Calculated properties

At the r2SCAN+U level, AlMn<sub>2</sub>YSr<sub>2</sub>O<sub>7</sub> (No. 46) shows an average Bader charge of Sr of 1.59 e, an average Bader charge of Y of 2.19 e, an average Bader charge of Mn of 1.43 e, an average Bader charge of Al of 2.55 e and an average Bader charge of O of -1.54 e.
At the r²SCAN level, Tb3Tl5 (Cmcm) shows an average Bader charge of Tb of 1.46 e and an average Bader charge of Tl of -0.87 e.
At the r2SCAN+rVV10 level, C<sub>4</sub>H<sub>16</sub>Cl<sub>6</sub>N<sub>2</sub>Ti (No. 58) shows an average Bader charge of N of -1.10 e, an average Bader charge of H of 0.17 e, an average Bader charge of Ti of 2.12 e, an average Bader charge of C of 0.27 e and an average Bader charge of Cl of -0.63 e.
At the r²SCAN level, AgK<sub>2</sub>ClF<sub>6</sub> (No. 2) shows an average Bader charge of K of 0.92 e, an average Bader charge of Ag of 1.54 e, an average Bader charge of Cl of 0.29 e and an average Bader charge of F of -0.61 e.